| Compound | Symmetry | Functional | Result |
|---|---|---|---|
| CsKSnO3 | Cmcm | DFT (r2SCAN) | electron effective mass for density of states calculations 0.43 m_e; effective density of states in the conduction band at 300 K 7.2e+18 per cm³; gap to the next-higher conduction band 2.49 eV; effective mass of holes 2.4 m_e; hole DOS effective mass 7.3 m_e; N_v at 300 K 4.9e+20 per cm³ |
| calcium rhodium gold antimonide (Ca2Rh4AuSb3) | P-4m2 | DFT (r2SCAN) | number of 5p electrons per antimony atom in filled states 3.5; centroid of the occupied Sb 5p PDOS (E_F = 0) -3.95 eV |
| thallium lanthanum yttrium sulfide (Tl4La3YS8) | R-3m | r2SCAN + spin-orbit coupling | spin-orbit-induced spin splitting in the valence band 0.00 meV; valence-band spin-splitting strength α_v 0.00 eV Å; spin-splitting energy ΔE (CB) 0.00 meV; conduction-band spin-splitting constant α 0.00 eV Å |
| barium zinc indium germanide (Ba2Zn3In4Ge) | P-4m2 | DFT (r2SCAN) | average atomic basin volume of barium from Bader analysis 28.1 Å3; average atomic basin volume of zinc from Bader analysis 21.8 Å3; average atomic basin volume of indium from Bader analysis 27.5 Å3; average atomic basin volume of germanium from Bader analysis 26.3 Å3 |